Calculated properties

At the SevenNet-0 (machine-learned potential) level, Zr2HfNbO8 (space group I-42m) shows a formation energy of -3.1 eV/atom. According to DFT-r2SCAN, F_O (next to 2 Mn) in Ba2MnFeO6 (space group P4/mmm) (with 16.7% fluorine) has a density of states within about 0.4 eV of the Fermi level of 0.118 states/eV per atom, a spin polarisation near the Fermi level of 73.06 %, a net spin moment of the cell of 7.995 μB and a largest spin moment on one atom of 3.433 μB. At the revPBE level, the (001) surface of AuSb2 (space group Pa-3) (6.8 Å film) shows a density of states within about 0.2 eV of the Fermi level of 0.660 states/eV per atom. At the PET-OMat-S+D3(BJ) (machine-learned potential) level, HfZrSn3S5Se5 (space group P3m1) shows a bulk modulus of 36 GPa.